Computed values

At the HSE06 ΔSCF on r²SCAN+rVV10 geometries level, a Xe atom (no bond to the surface) of reacted XeF2 (split into Xe (with no bond to the surface), F (on Si) and HF (with H from the slab, with no bond to the surface)) on H/Si(111) (1 ML, one H on each top Si) (coverage = 0.87/nm2) (remark: its lab check passed, but had no case like this; other products may be lower) shows a Xe 3d5/2 binding energy (referenced to the vacuum level of the adsorbate-free surface, calibrated to one measured line) of 675.13 eV.
At the HSE06-D3(BJ)//r²SCAN+rVV10 level, the reaction O-H* + SnCl4 → O-SnCl3* + HCl on amorphous HfO2 with 6.7 OH per nm² (1.19 nm² cell) (remark: not checked against measurements; one patch of a glass that a learned potential made) shows an energy of the adsorbed products relative to the separated reactants of -0.74 eV, an overall reaction energy, separated reactants to separated products of -0.63 eV and an energy required to desorb the gaseous product of 0.11 eV.
At the r²SCAN+rVV10 level, Mg-Ta co-doped wurtzite AlN with 16.7% Mg and 8.33% Ta on the cation sites (fully relaxed Al$_{36}$Mg$_8$Ta$_4$N$_{48}$ supercell, one special quasi-random structure) (remark: this method missed its lab check) shows a thickness-extensional coupling factor squared, k_t² of 11.2 %.
At the HSE06 on r²SCAN geometries level, a Ga atom (bonded to 5 O; 3.61 Å from the defect) at an O vacancy (charge +2; the missing O was bonded to 1 Ga and 2 Zn; nearest metals Zn at 2.2 Å, Zn at 2.4 Å, Ga at 2.5 Å, Ga at 2.7 Å and Ga at 2.7 Å) in a-InGaZnO$_4$ (cooling rate 270 K/ps) (remark: such values missed their lab check; a learned potential made the glass; includes a lasting rearrangement of the glass) shows a ⁷¹Ga C_Q of 22.5 MHz.